gaseous BCl2(NCO) (name: dichloro(isocyanato)borane) was studied in ωB97M-V without VV10//ωB97X-D3(BJ), where its permanent dipole moment (PDM) equals 0.06 D.
The reaction Hf* + 4 F* + 2 Zn(C2H5)2(g) → Hf vacancy + HfF2(C2H5)2(g) + 2 ZnF(C2H5)(g) at a top Hf atom (originally bonded to 5 F and 1 O) on amorphous HfO2 with 6.7 F per nm² (1.19 nm² cell) was studied in r2SCAN+rVV10 (remark: this method missed its lab check on which materials etch; one patch of a glass that a learned potential made; the surface is metastable, as it has a lower form), where its overall reaction energy per atom removed equals 6.53 eV.
Within r2SCAN, a hydrogen–hydrogen defect pair (H_{i}–H_{i}) in Cu2O [Pn-3m, No. 224] (charge state 0, C1 symmetry) (remark: the structure may be metastable in r2SCAN; the defect has a further local mode, which wasn't calculated) is found to have a H–O bond length at the defect of 0.980 angstrom, an average H–Cu distance over 2 Cu neighbors of the defect H atom closest to Cu of 1.574 angstrom and a total spin moment m_spin of 0 μ_B.
Within r2SCAN, an additional C atom in a-W2N (in one cell, at the highest saddle of the easiest endless path, with nearby atoms W 2.04, W 2.05, W 2.09, W 2.13, W 2.50 Å away) (remark: a learned potential made the glass) is found to have a C net atomic charge (Bader partitioning) of -1.40 e, a rough estimate of the partial volume of carbon of 7.2 Å^3 and a maximum host-atom displacement (W atom) of 0.66 angstrom.
Within PBE0-D3(BJ)//ωB97X-D3(BJ), dissociative ionization of gas-phase CBr3I by electron impact to give CBr3⁺ + I + 2e⁻ is found to have a thermochemical reaction threshold ΔE(0 K) of 9.38 eV.
An O atom (bonded to 2 In and 1 Zn; 3.96 Å from the defect) at interstitial H (charge -1; as H on metal; nearest metals In at 2.0 Å, In at 2.0 Å, Zn at 2.4 Å, Zn at 2.8 Å and In at 3.6 Å) in amorphous phase of In-Ga-Zn-O with 5:1:3 cation stoichiometry was studied in r2SCAN (remark: not checked against measurements; a learned potential made the glass; usually not the lowest form at this charge; without the cell's charged background, about 0.2 eV higher per unit of positive charge; with the core hole its sign may differ), where its initial-state ΔBE(O 1s) vs. the O mean in the defect-free film equals -0.65 eV and its initial-state O 1s core-level binding energy shift relative to the same atom in the defect-free structure equals 0.11 eV.
Within scalar-relativistic r2SCAN, the Cr–Se pair (neutral atoms, isolated) (lowest state found, V(r)/(Z_1Z_2e²/4πε_0r)) (remark: not checked against measurements) is found to have a screening function φ(1.2 Å) of 0.00446, a screening function φ(1.3 Å) of 0.00305, a screening function φ(1.4 Å) of 0.00199, a screening function φ(1.5 Å) of 0.00121, a screening function φ(1.6 Å) of 0.000634 and a screening function φ(1.8 Å) of -7.66e-05.
w-GaN:Er with Er at 25% of cation sites (stress-free, Ga36Er12N48 SQS supercell, one configuration) was studied in PBEsol (remark: not checked against measurements), where its vL along c at constant D equals 6.04 km s⁻¹.
Within PBEsol ΔSCF on r2SCAN+rVV10 geometries, an N atom (bonded to 2 C and Si; one of 2 alike) of intact adsorbed SiH(NMe2)3 on F-terminated amorphous Al2O3 (7.2 F nm⁻²) (at a coverage of 0.90/nm²) (remark: not checked against measurements; one small patch, and a learned potential made the glass; the surface is metastable, as it has a lower form) is found to have a N 1s core-level shift relative to N bonded to 2 C and Si in gas-phase SiH(NMe2)3 of 1.16 eV.
A surface W atom (bonded to 10 W, and to N and C of the adsorbate; 0.1 Å above the adsorbate-free surface's top heavy atom) beside reacted Zr(NMe2)4 (split into C8H23N4Zr (on W) and H (on W)) on bare W(110) (coverage 0.88 per nm²) was studied in PBEsol ΔSCF on r2SCAN+rVV10 geometries (remark: its lab check passed, but had no case like this; other products may be lower), where its binding energy of the W 4f7/2 photoemission line (zero at the Fermi level, calibrated using one measured line) equals 31.42 eV and its EB(W 4f7/2) − EB(substrate W 4f7/2) equals 0.03 eV.
adsorbed NO on Al-terminated Al3Ti(110) was studied in r2SCAN+rVV10//rev-vdW-DF2 (remark: the same calculation in rev-vdW-DF2 missed its lab check on binding energies), where its adsorption Gibbs free energy ΔG_ads(T, p) at T = 200 °C and p = 10 Pa, harmonic approximation equals -1.75 eV, its adsorption Gibbs free energy ΔG_ads(T, p) at T = 300 °C and p = 10 Pa, harmonic approximation equals -1.49 eV and its adsorption Gibbs free energy ΔG_ads(T, p) at T = 400 °C and p = 10 Pa, harmonic approximation equals -1.23 eV.
Within r2SCAN, an O atom (bonded to 1 In and 2 Ga; 3.05 Å from the defect) at interstitial H (charge -1; as H on metal; nearest metals Zn at 1.7 Å, Zn at 1.8 Å, In at 3.1 Å, In at 3.4 Å and Zn at 3.7 Å) in InGaZnO4 in a low-density amorphous state at 5.24 g/cm³ (remark: such values missed their lab check; a learned potential made the glass; the structure isn't a minimum in HSE06; usually not the lowest form at this charge; includes a lasting rearrangement of the glass) is found to have a C_Q(¹⁷O) of 5.14 MHz and an EFG asymmetry parameter η of 0.67.
gaseous imidazole was studied in ωB97M-V//ωB97X-D3(BJ), where its cation relaxation energy (E_relaxed − E_neutral geometry) equals -0.26 eV.
Within B2GP-PLYP-D3(BJ)//ωB97X-D3(BJ), the gas-phase dissociative ionization e⁻ + CCl2BrI → CClBrI⁺ + Cl + 2 e⁻ (remark: this method's mean absolute error is over its lab check's limit) is found to have a thermochemical reaction threshold ΔE(0 K) of 10.47 eV.
Within ωB97M-V/SMD//B3LYP-D4, the fourth intermediate in the aqueous cleavage of the Si-O bond of SiF2-O in the ring SiF2O(SiH2O)3 (a cluster model of SiO2) by HF (3 further explicit waters, etchant at 1 mol/L, associative path; at this point: adduct) is found to have a Wiberg bond order (WBO) of the silicon–oxygen bond to the leaving group of 0.36, an IAO net charge q(Si) of the central atom of 1.95 e and an IAO charge on the leaving O of -0.84 e.
Within r2SCAN, a sulfur–beryllium defect pair (SO–BeGa) in β-Ga2O3 (charge +3, at a 6-fold site of Ga and a 4-fold site of O, C1 but nearly Cs symmetry, local vibrational mode: the 3rd highest of 3) (remark: its lab check passed, but had no case like this; the structure may be metastable in r2SCAN; may lie within the host's longitudinal optical band) is found to have a harmonic frequency shift Δω for ³⁴S relative to ³²S at the defect's sulfur site of -0.8 cm-1 and a harmonic isotopic shift on replacing ¹⁶O with ¹⁸O at a site 1.58 Å from the defect's Be of -12.8 cm-1.
the gas-phase dissociation HCOOMe → CH3OCO + H (parent molecule: methyl formate) was studied in B2GP-PLYP-D3(BJ)//ωB97X-D3(BJ) (remark: not checked against measurements), where its dissociation energy at 0 K equals 4.13 eV.
Within r2SCAN+rVV10 with HSE06 band edges, Br on Se's site in alpha-GeSe [Pnma] (remark: this method missed its lab check) is found to have a most positive thermodynamically stable charge state of 1 e and a lower limit of the stable charge states of -1 e.
A sodium–aluminum defect pair (NaZn–AlZn) in wurtzite ZnO (charge 0, atom: Al with 4 O at 1.75 to 1.80 Å, part of the defect) was studied in PBEsol ΔSCF on r2SCAN geometries (remark: such values missed their lab check, which had only other elements), where its Al 2p core-level shift with respect to Al_Zn in the +1 charge state equals -0.53 eV.
H on O's site in ferroelectric LiNbO3 [R3c] was studied in DD-RSH-CAM (remark: a further charge may be stable; this method missed its lab check), where its most positive thermodynamically stable charge state equals 3 e and its lower limit of the stable charge states equals 0.00 e.
Within r2SCAN+rVV10, the etch step *AsH + HBr(g) → Br (on 2 Ga) + *AsH-H (HBr splitting its H-Br bond) on GaAs(100)-(2×2), ending in As dimers with one H each (1.28 nm² cell) is found to have a new arsenic–hydrogen bond length in the product of 1.52 angstrom.
Within r2SCAN+rVV10, Sr-substituted TiO2 in the brookite phase (1 Sr replacing Ti, 1 O vacancy, 16-f.u. cell) (space group P1, fully optimized lattice, most stable atomic arrangement found) (remark: not checked against measurements; the brookite cell is partly reconstructed; the brookite cell's phonons weren't tested) is found to have a shortest lattice parameter of 5.142 angstrom, a middle lattice parameter of 5.448 angstrom, a longest lattice parameter of 9.294 angstrom, a V/f.u. of 32.54 Å^3 and a greatest distance of any atom from its ideal site of 1.09 angstrom.
A silver substitutional (AgSi) in diamond cubic Si [Fd-3m, No. 227] (total magnetic moment 1 μB for q = 0 and 2 μB for q = -1) was studied in DD-r2SCAN (remark: the spin is unsure; such values missed their lab check), where its E_rel (q = 0, from the q = -1 geometry) equals 0.08 eV, its electron–phonon coupling strength (Huang–Rhys factor) in charge state 0, from the geometry of charge state -1 equals 4.8, its effective phonon energy at charge 0, 0/-1 configuration coordinate equals 16 meV, its E_rel (q = -1, from the q = 0 geometry) equals 0.12 eV, its electron–phonon coupling strength (Huang–Rhys factor) in charge state -1, from the geometry of charge state 0 equals 6.0 and its effective phonon energy at charge -1, 0/-1 configuration coordinate equals 19 meV.
An O atom (bonded to C and Hf, and to Si of the surface) of intact adsorbed Hf(MeCp)2Me(OMe) on dehydrated a-SiO2 surface carrying free OH groups (1.4 per nm²) alongside strained, exposed Si atoms (at a coverage of 0.69/nm²) was studied in HSE06 ΔSCF on r2SCAN+rVV10 geometries (remark: its lab check passed, but had no case like this; one small patch, and a learned potential made the glass; the surface is metastable, as it has a lower form), where its O 1s XPS binding energy referred to the vacuum level of the surface before adsorption and calibrated to a single measured peak equals 538.34 eV and its EB(O 1s) − EB(substrate O 1s) equals 0.19 eV.